DFT results

Ba$_3$Sb$_2$ (Pnma) by DD-r2SCANH with spin-orbit coupling => DD-r²SCANH direct–fundamental gap difference E$_g$,dir − E$_g$ 0.00 eV
NdPd₃H₄ (Imm2, orthorhombic) by HSE06+D3 (remark: 4f levels left out) => calculated band gap E$_g$ 0.0 eV